When NbICl3 [Immm] is calculated with r²SCAN + SOC, the valence spin splitting is 0.00 meV, the valence spin splitting coefficient α is 0.00 eV Å, the conduction spin splitting is 0.00 meV and the conduction spin splitting coefficient α is 0.00 eV Å.